Computed values

formula  space group  system  theory  remark  result
Lu2Ge2O7  C2/m  -  r2SCAN+D3(BJ)  -  mean electronic relative permittivity 3.332; long-wavelength refractive index (mean over directions) 1.825
FeNi5  P2/m  -  PBEsol  -  density of states within about 0.4 eV of the Fermi level 1.013 states/eV per atom; spin polarisation near the Fermi level -58.11 %; largest spin moment on one atom 2.815 μB
NaTl2GaF6  P-3m1  -  PET-MAD-S 1.6 (machine-learned potential)  -  lowest optical phonon at the zone centre (negative if imaginary) 39.06 cm⁻¹
Cs2TiF4Cl2  C2/m  -  DSH  -  computed smallest direct gap 8.161 eV
ScV2N  Cmmm  -  HSE06  -  bulk modulus 169 GPa
CoIn2Cu  P4/mmm  -  optPBE-vdW  not the ground state; without LO-TO splitting  highest zone-center phonon 162 cm⁻¹
BaRuP  P4/nmm  -  HISS  -  computed band gap 0.00 eV
InGaAsP  P-4m2  +1.5% uniaxial strain along [001]  HISS  -  computed smallest direct gap 1.602 eV; energy relative to the unstrained cell 1.433 meV/atom; uniaxial stress, positive in tension 1.307 GPa